Compound; Symmetry; Case; Functional; Result
Ir₂O₂F₃; C2/c; (001) surface plane, 8.1 Å film; DFT (PBEsol); N(E) within ~0.2 eV of E_F 0.686 states/eV per atom
TiMo₂Ga₂; P4/mbm; -; DFT (PBEsol); average volume per atom 15.1 Å³/atom